Simulation summary

Ga1 S1 Sb3 Se3 Te2 (Cm, monoclinic)
functional: r2SCAN+D3(BJ)
hole mass (harmonic mean over directions): 0.411 m_e
shear modulus (Hill average): 15.79 GPa
Young's modulus (Hill average): 39.57 GPa
highest zone-centre vibration of the computed cell: 253.5 cm⁻¹
energy of mixing from Sb3GaSe4Te2 and Sb3GaS4Te2 in the Cm structure: -6.964 meV/atom
Poisson's ratio (Hill average): 0.253

Ag2 S3 Ti1 (Cc, monoclinic)
functional: PBEsol
hole mass (harmonic mean over directions): 0.908 m_e
shear modulus (Hill average): 9.04 GPa
Young's modulus (Hill average): 25.47 GPa
highest zone-centre vibration of the computed cell: 435.4 cm⁻¹
Poisson's ratio (Hill average): 0.409
longitudinal speed of sound in a polycrystal: 3.569 km/s

Ag2 Pb1 S3 Se1 Si1 (P1, triclinic)
functional: PBEsol
hole mass (harmonic mean over directions): 0.534 m_e
shear modulus (Hill average): 13.96 GPa
Young's modulus (Hill average): 37.64 GPa
Poisson's ratio (Hill average): 0.348
longitudinal speed of sound in a polycrystal: 3.193 km/s

Cd1 Hg2 S2 Se1 (C2, monoclinic)
functional: HLE17
hole mass (harmonic mean over directions): 1.061 m_e

Cs4 Mg2 Si1 Sn1 (Amm2, orthorhombic)
functional: PBEsol
hole mass (harmonic mean over directions): 0.646 m_e
shear modulus (Hill average): 5.39 GPa
Young's modulus (Hill average): 14.11 GPa
Poisson's ratio (Hill average): 0.308
longitudinal speed of sound in a polycrystal: 2.348 km/s

Be2PAt (I-42d)
functional: TASK
hole mass (harmonic mean over directions): 0.355 m_e

Li1 Rb1 Se1 (P-6m2, hexagonal)
functional: HSE06
remark: doubtful
hole mass (harmonic mean over directions): 0.992 m_e

barium hafnium sulfide (BaHfS<sub>3</sub>) (Cmmm, orthorhombic)
functional: r2SCAN+SOC
hole mass (harmonic mean over directions): 0.674 m_e

CsHSe (Pm)
functional: LDA
remark: doubtful
hole mass (harmonic mean over directions): 0.808 m_e

In4 Mg1 O8 Zn1 (R3m, rhombohedral)
functional: r2SCAN
remark: doubtful
hole mass (harmonic mean over directions): 1.533 m_e

Mg3CdHg2Se6 (C2/m)
functional: PBEsol
remark: doubtful
hole mass (harmonic mean over directions): 0.776 m_e

Al1 As2 In3 Sb2 (Cmm2, orthorhombic)
functional: r2SCAN
remark: doubtful: the gap is so narrow that the bands may be inverted
hole mass (harmonic mean over directions): 0.082 m_e